{"compound": "scandium-doped HfO2, antipolar orthorhombic phase (Pbca), 6.25% of cation sites doped, 1.56% of oxygen sites vacant as compensation", "system": "clamped to the polar phase's (001) plane at -2% biaxial strain, in its own lowest orientation, one quasi-random Hf30Sc2O63 cell", "method": "r²SCAN", "remark": "not checked against measurements", "energy above the polar Pca2_1 film [meV per formula unit]": -43.4}
{"compound": "ZrO2, tetragonal, S.G. P42/nmc, 12.5% of cation sites occupied by Ce", "system": "clamped to the polar phase's (001) plane at +2% biaxial strain, in its own lowest orientation, one quasi-random Zr28Ce4O64 cell", "method": "GGA-PBEsol", "remark": "the same calculation in r2SCAN+rVV10 missed its lab check; the tetragonal cell is distorted, and is tetragonal only on average", "energy above the polar Pca2_1 film [meV per formula unit]": -21.0}
{"compound": "tetragonal P42/nmc ZrO2", "system": "clamped to the polar phase's (011) plane at 0% biaxial strain, in its own lowest orientation", "method": "HSE06 on r²SCAN+rVV10 geometries", "remark": "the same calculation in r2SCAN+rVV10 missed its lab check", "energy above the polar Pca2_1 film [meV per formula unit]": 36.9}
{"compound": "Sr-doped m-Hf0.5Zr0.5O2 (P21/c), 3.12 cat% Sr, with 1.56% compensating O vacancies", "system": "clamped to the polar phase's (111) plane at +2% biaxial strain, in its own lowest orientation, one quasi-random Zr16Hf15SrO63 cell", "method": "r²SCAN", "remark": "not checked against measurements", "energy above the polar Pca2_1 film [meV per formula unit]": -8.8}
{"compound": "scandium-doped HfO2, antipolar orthorhombic phase (Pbca), 12.5% of cation sites doped, 3.12% of oxygen sites vacant as compensation", "system": "clamped to the polar phase's (111) plane at +2% biaxial strain, in its own lowest orientation, one quasi-random Hf28Sc4O62 cell", "method": "LDA", "remark": "not checked against measurements", "energy above the polar Pca2_1 film [meV per formula unit]": -1.2}
{"compound": "monoclinic (P21/c) Hf0.5Zr0.5O2 with La on 12.5% of the cation sites and compensating vacancies on 3.12% of the O sites", "system": "clamped to the polar phase's (001) plane at +2% biaxial strain, in its own lowest orientation, one quasi-random Hf14Zr14La4O62 cell", "method": "LDA", "remark": "not checked against measurements; the polar phase is strongly distorted", "energy above the polar Pca2_1 film [meV per formula unit]": -27.3}
{"compound": "polar orthorhombic ZrO2 (space group 29) with cation-site In at 6.25% and compensating O vacancies on 1.56% of the O sublattice", "system": "clamped to the polar phase's (111) plane at +2% biaxial strain, in its own lowest orientation, one quasi-random Zr30In2O63 cell", "method": "r²SCAN", "remark": "not checked against measurements", "energy above the polar Pca2_1 film [meV per formula unit]": 0.0}
{"compound": "La/Ta co-doped tetragonal ZrO2 (P42/nmc) with 6.25% La and 6.25% Ta on the cation sites", "system": "clamped to the polar phase's (001) plane at 0% biaxial strain, in its own lowest orientation, one quasi-random Zr28La2Ta2O64 cell", "method": "LDA", "remark": "the same calculation in r2SCAN+rVV10 missed its lab check", "energy above the polar Pca2_1 film [meV per formula unit]": 4.9}
{"compound": "Mg-doped m-Hf0.5Zr0.5O2 (P21/c), 3.12 cat% Mg, with 1.56% compensating O vacancies", "system": "clamped to the polar phase's (001) plane at +1% biaxial strain, in its own lowest orientation, one quasi-random Zr16Hf15MgO63 cell", "method": "r²SCAN", "remark": "not checked against measurements", "energy above the polar Pca2_1 film [meV per formula unit]": -49.0}
{"compound": "monoclinic (P21/c) Hf0.5Zr0.5O2 with Gd on 12.5% of the cation sites and compensating vacancies on 3.12% of the O sites", "system": "clamped to the polar phase's (111) plane at +2% biaxial strain, in its own lowest orientation, one quasi-random Hf14Zr14Gd4O62 cell", "method": "r²SCAN+rVV10", "remark": "not checked against measurements; the polar phase is strongly distorted", "energy above the polar Pca2_1 film [meV per formula unit]": 12.5}
{"compound": "tetragonal (P42/nmc) HfO2 with Gd on 12.5% of the cation sites and compensating vacancies on 3.12% of the O sites", "system": "clamped to the polar phase's (111) plane at 0% biaxial strain, in its own lowest orientation, one quasi-random Hf28Gd4O62 cell", "method": "GGA-PBEsol", "remark": "the same calculation in r2SCAN+rVV10 missed its lab check; the tetragonal cell is distorted, and is tetragonal only on average", "energy above the polar Pca2_1 film [meV per formula unit]": -9.5}
{"compound": "magnesium-doped tetragonal Hf0.5Zr0.5O2 (space group P42/nmc) with Mg on 6.25% of its cation sites and compensating vacancies on 3.12% of its O sites", "system": "clamped to the polar phase's (001) plane at +2% biaxial strain, in its own lowest orientation, one quasi-random Hf15Zr15Mg2O62 cell", "method": "LDA", "remark": "the same calculation in r2SCAN+rVV10 missed its lab check; the tetragonal cell is distorted, and is tetragonal only on average", "energy above the polar Pca2_1 film [meV per formula unit]": 11.3}
{"compound": "titanium-doped ZrO2, antipolar orthorhombic phase (Pbca), dopant concentration 12.5% of cation sites", "system": "clamped to the polar phase's (001) plane at +2% biaxial strain, in its own lowest orientation, one quasi-random Zr28Ti4O64 cell", "method": "r²SCAN+rVV10", "remark": "not checked against measurements", "energy above the polar Pca2_1 film [meV per formula unit]": 4.8}
{"compound": "Hf0.5Zr0.5O2:Ce (Pca2₁, Ce on 12.5% of cation sites)", "system": "clamped to the polar phase's (111) plane at 0% biaxial strain, in its own lowest orientation, one quasi-random Hf14Zr14Ce4O64 cell", "method": "r²SCAN", "remark": "not checked against measurements", "energy above the polar Pca2_1 film [meV per formula unit]": 0.0}
{"compound": "Mg-doped m-HfO2 (P21/c), 6.25 cat% Mg, with 3.12% compensating O vacancies", "system": "clamped to the polar phase's (111) plane at -2% biaxial strain, in its own lowest orientation, one quasi-random Hf30Mg2O62 cell", "method": "GGA-PBEsol", "remark": "not checked against measurements; the monoclinic phase is strongly distorted", "energy above the polar Pca2_1 film [meV per formula unit]": -11.6}
{"compound": "polar orthorhombic ZrO2 (space group 29) with cation-site Ga at 6.25% and compensating O vacancies on 1.56% of the O sublattice", "system": "clamped to the polar phase's (001) plane at +2% biaxial strain, in its own lowest orientation, one quasi-random Zr30Ga2O63 cell", "method": "r²SCAN+rVV10", "remark": "not checked against measurements", "energy above the polar Pca2_1 film [meV per formula unit]": -10.9}
{"compound": "polar orthorhombic (Pca21) HfO2 with uncompensated vacancies on 3.12% of the O sites", "system": "clamped to the polar phase's (001) plane at -2% biaxial strain, in its own lowest orientation, Hf32O62 cell", "method": "r²SCAN+rVV10", "remark": "not checked against measurements", "energy above the polar Pca2_1 film [meV per formula unit]": -20.1}
{"compound": "tetragonal (P42/nmc) ZrO2 with Ce on 6.25% of the cation sites", "system": "clamped to the polar phase's (001) plane at +2% biaxial strain, in its own lowest orientation, one quasi-random Zr30Ce2O64 cell", "method": "r²SCAN+rVV10", "remark": "this method missed its lab check; the tetragonal cell is distorted, and is tetragonal only on average", "energy above the polar Pca2_1 film [meV per formula unit]": -7.5}
{"compound": "tin-doped Hf0.5Zr0.5O2, antipolar orthorhombic phase (Pbca), dopant concentration 6.25% of cation sites", "system": "clamped to the polar phase's (111) plane at -2% biaxial strain, in its own lowest orientation, one quasi-random Hf15Zr15Sn2O64 cell", "method": "LDA", "remark": "not checked against measurements", "energy above the polar Pca2_1 film [meV per formula unit]": -23.1}
{"compound": "Sc-doped m-ZrO2 (P21/c), 12.5 cat% Sc, with 3.12% compensating O vacancies", "system": "clamped to the polar phase's (001) plane at -2% biaxial strain, in its own lowest orientation, one quasi-random Zr28Sc4O62 cell", "method": "r²SCAN", "remark": "not checked against measurements; the polar phase is strongly distorted", "energy above the polar Pca2_1 film [meV per formula unit]": -24.4}
{"compound": "antipolar orthorhombic (Pbca) ZrO2 with La on 6.25% of the cation sites and compensating vacancies on 1.56% of the O sites", "system": "clamped to the polar phase's (111) plane at -3% biaxial strain, in its own lowest orientation, one quasi-random Zr30La2O63 cell", "method": "r²SCAN", "remark": "not checked against measurements", "energy above the polar Pca2_1 film [meV per formula unit]": 5.4}
{"compound": "antipolar orthorhombic (Pbca) Hf0.5Zr0.5O2 with Lu on 6.25% of the cation sites and compensating vacancies on 1.56% of the O sites", "system": "clamped to the polar phase's (001) plane at +2% biaxial strain, in its own lowest orientation, one quasi-random Hf15Zr15Lu2O63 cell", "method": "r²SCAN", "remark": "not checked against measurements", "energy above the polar Pca2_1 film [meV per formula unit]": -17.6}
{"compound": "HfO2:Sn (Pca2₁, Sn on 6.25% of cation sites)", "system": "clamped to the polar phase's (001) plane at +2% biaxial strain, in its own lowest orientation, one quasi-random Hf30Sn2O64 cell", "method": "r²SCAN+rVV10", "remark": "not checked against measurements", "energy above the polar Pca2_1 film [meV per formula unit]": -14.0}
{"compound": "non-polar orthorhombic (Pbcn) HfO2 with N on 3.12% of the anion sites and compensating vacancies on 1.56% of the O sites", "system": "clamped to the polar phase's (001) plane at -2% biaxial strain, in its own lowest orientation, Hf32O61N2 cell", "method": "HSE06 on r²SCAN+rVV10 geometries", "remark": "not checked against measurements", "energy above the polar Pca2_1 film [meV per formula unit]": -8.8}
{"compound": "indium-doped tetragonal HfO2 (space group P42/nmc) with In on 6.25% of its cation sites and compensating vacancies on 1.56% of its O sites", "system": "clamped to the polar phase's (001) plane at 0% biaxial strain, in its own lowest orientation, one quasi-random Hf30In2O63 cell", "method": "HSE06 on r²SCAN+rVV10 geometries", "remark": "the same calculation in r2SCAN+rVV10 missed its lab check; the tetragonal cell is distorted, and is tetragonal only on average", "energy above the polar Pca2_1 film [meV per formula unit]": 47.6}